Simulation summary

ordered Sc0.75Ga0.25N (C2/m), Si_{Ga}, 1 out of 4 by DFT (PBEsol) → substitution energy -0.61 eV
CdAs2 (I4_122), Li_{As}, 1 out of 16 by r2SCAN+rVV10 → substitution energy 1.09 eV
AuSnAs (P3m1), Al substituting for Sn, 1 in 9 by MACE-MPA-0 (machine-learned potential) → substitution energy 0.03 eV
LaRhGa (P4/nmm), Zn_{Ga}, 1 out of 8 by r2SCAN+rVV10+SOC → substitution energy 0.85 eV
Se2Cl (C2/m), Te_{Se} (3-fold site), 1 out of 24 by HSE06+D3(BJ) (remark: doubtful: it includes the strain energy of another functional's geometry) → substitution energy -0.23 eV
TiSnS2Se2 (P3m1), P_{Se} (site 3 of 4), 1 out of 16 by r2SCAN+D3(BJ) → substitution energy 1.67 eV
chalcopyrite CuGaTe2 (I-42d), Pb_{Ga}, 1 out of 8 by DFT (r2SCAN) → substitution energy 1.14 eV
NbMo3S3Se5 (Cm), N_{S} (next to 2 Mo and 1 Nb), 1 out of 6 by PET-OMat-S (machine-learned potential) (remark: doubtful: it includes the strain energy of another functional's geometry) → substitution energy 1.45 eV
Pt2Al3 (P-3m1), Bi_{Pt}, 1 out of 12 by vdW-DF3-opt1 (remark: doubtful: it includes the strain energy of another functional's geometry) → substitution energy 5.09 eV
MoCS (Cmc2_1), P_{S}, 1 out of 12 by OFR2 (remark: doubtful: it includes the strain energy of another functional's geometry) → substitution energy -0.34 eV
Ga8Ge (C2/m), Li_{Ga} (next to 8 Ga and 1 Ge), 1 out of 24 by DFT (PBEsol) (remark: doubtful) → substitution energy -0.44 eV
Cd6S5Se (P1), As_{S} (site 2 of 3), 1 out of 15 by DFT (r2SCAN) → substitution energy 2.47 eV
TaNb2SiC4 (P3m1), N substituting for C (next to 3 Nb and 1 Si), 1 in 16 by hybrid DFT (HSE06) → substitution energy -1.75 eV
wolframite-type InVO4, Hf_{In}, 1 out of 4 by DFT (r2SCAN) (remark: doubtful) → substitution energy -5.49 eV
HfRu2FeC (P2/m), Nb_{Hf}, 1 out of 6 by r2SCAN+SOC (remark: doubtful: it includes the strain energy of another functional's geometry) → substitution energy 1.27 eV
Ge2SiN4 (I41/amd), Ga substituting for Ge, 1 in 8 by DFT-LDA (remark: doubtful: it includes the strain energy of another functional's geometry) → substitution energy 1.07 eV
RhPt5 (P4/mmm), Pd_{Pt} (site 3 of 3), 1 out of 45 by SevenNet-0 (machine-learned potential) → substitution energy 0.05 eV
HfNi2Si2 (I4/mmm), K substituting for Hf, 1 in 5 by DFT (PBEsol) → substitution energy 4.08 eV
FePt2Ni9 (P4/mmm), Co_{Pt}, 1 out of 8 by PET-OMat-S (machine-learned potential) → substitution energy 0.39 eV
MgYAu2 (P6_3/mmc), In_{Mg}, 1 out of 8 by mBEEF (remark: doubtful: it includes the strain energy of another functional's geometry) → substitution energy 0.22 eV
Ge (P43212), Br substituting for Ge (site 1 of 2), 1 in 48 by BEEF-vdW (remark: doubtful: it includes the strain energy of another functional's geometry) → substitution energy 0.72 eV
Cu2InAlSe4 (I-42m), Cd substituting for In, 1 in 4 by DFT (PBEsol) → substitution energy 0.25 eV
Cu2GeS3 (Imm2), Br_{S} (next to 2 Cu and 2 Ge), 1 out of 15 by hybrid DFT (HSE06) (remark: doubtful: it includes the strain energy of another functional's geometry) → substitution energy 1.09 eV
CdSb2O6 (P-31m), Sn_{Sb}, 1 out of 6 by DFT (PBEsol) → substitution energy 1.60 eV